Calculated properties

r2SCAN+rVV10//rev-vdW-DF2 predicts that cleavage of hydrogen from surface-bound CH₃NCH₂, with CH₃NCH and H both staying adsorbed, on NiSi₂(111) terminated by silicon (remark: not checked against measurements) has a reaction energy at infinite separation of the adsorbed species of 0.26 eV.
r2SCAN+rVV10 gives wz-Al₀.₈₃Sc₀.₁₇N with a cation-site Y concentration of 16.7% (stress-free, one quasi-random Al32Sc8Y8N48 cell, uniform polarization reversal through the layered hexagonal structure) a spontaneous polarisation along c, taken as half the switched charge of 107.6 μC/cm², a mean anion displacement between the two polarization states, relative to the cations of 1.078 Å and an effective charge of an anion over its travel of -2.99 e.
rev-vdW-DF2//r2SCAN+rVV10 gives bis(cyclopentadienyl)ruthenium adsorbed on a full inhibitor layer of butanethiol (bound by BuSH → C4H9S* + ½ H2; 5.6 per nm²), less one molecule per cell, on bare TiN(100) (1.78 nm² cell) (remark: not checked against measurements; the reference layer relaxed to a lower form) a molecular ΔE_ads (negative for binding) of -0.47 eV.
optB88-vdW//rev-vdW-DF2 gives *CHC + *O → *C2 + *OH on W(110) (remark: not checked against measurements) a reaction energy at infinite separation of the adsorbed species of 1.14 eV.
r2SCAN+rVV10 gives aniline adsorbed on Cu₂O(100) with a bridging OH density of 5.6 nm⁻², as a model of the native oxide on Cu (1.43 nm² cell) an adsorption-induced change in cell dipole moment, positive with the positive end outward of 0.16 e Å, a zero-point correction to the adsorption energy, ΔE_ZPE of 0.05 eV and a molar entropy of adsorption (harmonic) at 250 °C and 1 bar of -177 J/(mol K).
r2SCAN-D4//ωB97X-D3(BJ) gives gaseous IrCp(N2) (name: (cyclopentadienyl)(dinitrogen)iridium) (remark: the singlet is spin-contaminated, so the true gap is probably about twice this) a relative electronic energy of the singlet (triplet = 0) of 0.17 eV.
r2SCAN+rVV10 gives a free-standing (101) film of 5 cation layers cut from tetragonal (P42/nmc) HfO2 (indexed on a 3.6 × 3.6 × 5.2 Å cell, with 1 × (3 O replaced by 2 N) on each face per 45 Å² cell) (remark: not checked against measurements; it may have no barrier to the lower form; only metastable) an ECN of cation layer 1 from each surface, averaged over the two sides of 5.6, an ECN of cation layer 2 from each surface, averaged over the two sides of 6.8 and an ECN of cation layer 3 from each surface, averaged over the two sides of 6.7.
HSE06-D3(BJ)//r2SCAN+rVV10 predicts that the etch step (*Si)2(*SiH)SiH + H2O(g) → (*Si)2SiH(OH) + *SiH2 (H2O breaking the Si-Si dimer bond) on H-terminated Si(100)-(2×1), one H per dimer atom (1.18 nm² cell) (remark: not checked against measurements) has an adsorption energy before reaction (negative if bound) of -0.23 eV, a ΔE from the separated reactants to the product of -0.67 eV and a reaction energy from the separated reactants to the product, at the best site found of -0.72 eV.
r2SCAN-D4/SMD//B3LYP-D4 with no outer waters predicts that the aqueous half-reaction [MoOCl2(H2O)3] + H⁺ + e⁻ ⇌ [MoCl2(OH)(H2O)3] (remark: the same calculation in ωB97M-V/SMD missed its lab check; the method's mean absolute error on like measurements is 0.26 V) has a standard reduction potential on the SHE scale of 0.01 V.
HSE06 predicts that As in an interstitial position in B₄C (Cm, monoclinic) (remark: a lower state may be missing; a charge may not be stable; the host's gap may be too narrow; the guest may have taken a host atom's site; this method missed its lab check) has an ε(3+/+) − Ev of 0.24 eV and an Ec − ε(3+/+) of 3.56 eV.
rev-vdW-DF2//r2SCAN+rVV10 predicts that trichloro(cyclopentadienyl)hafnium adsorbed on a full inhibitor layer of bis(dimethylamino)dimethylsilane (bound by SiMe2(NMe2)2 + H* → SiC4H12N* + C2H7N; 2.1 per nm²) on amorphous SiO₂ with 4.1 OH per 100 Å² of surface (1.45 nm² cell) (remark: not checked against measurements; one patch of a glass that a learned potential made; the slab has a lower form) has a molecular ΔE_ads (negative for binding) of -0.71 eV.
rev-vdW-DF2//r2SCAN+rVV10 gives the reaction SbH3(g) → SbH2* + H* (dissociative adsorption; SbH2 goes to the Ge atom and H to the Si atom) at neighbouring atoms of two dimers in one row (bare Si and bare Ge) on clean Si(001)-2×1 (2.36 nm² cell) (remark: not checked against measurements) a ΔE_rxn from the separated reactants to the product of -1.77 eV.